DFT results

Task: estimate the r²SCAN result for tetragonal Cu2 Hf1 S4 Zn1 (I-42m, #121).
Answer: modulus of elasticity in shear 21.3 GPa, Young's modulus 58.8 GPa, ν 0.38, crystal density 5.26 g/cm3, bulk modulus (K) 80.3 GPa and A^U 0.66

Q: What does r²SCAN give for Ti2Pd3 (Cmcm)?
A: The modulus of elasticity in shear is 42.4 GPa, the Young's modulus is 117 GPa, the ν is 0.39, the crystal density is 8.94 g/cm3, the bulk modulus (K) is 170 GPa and the A^U is 2.5.

Task: estimate the r²SCAN result for cubic Ag1 Cu1 In1 Sc1 (F-43m, #216).
Answer: modulus of elasticity in shear 36.4 GPa, Young's modulus 97.5 GPa, ν 0.34, crystal density 7.77 g/cm3, bulk modulus (K) 101 GPa and A^U 3.2

Q: What does r²SCAN give for monoclinic Ag1 In1 Sr2 (P2_1/m, #11)?
A: The modulus of elasticity in shear is 7.8 GPa, the Young's modulus is 21.4 GPa, the ν is 0.37, the crystal density is 4.81 g/cm3, the bulk modulus (K) is 24.6 GPa and the A^U is 4.3.